First-principles data

With r2SCAN, we obtain for an Ag interstitial in Mg₁₀GeTe₁₂ [P3] a change in total magnetic moment of the cell on adding one Ag atom of 0.96 Bohr magnetons. Calculations on an Ag interstitial in Mg₁₄GeTe₁₆ [I4̄2m] with r2SCAN+rVV10 yield a change in total magnetic moment of the cell on adding one Ag atom of 1 Bohr magnetons.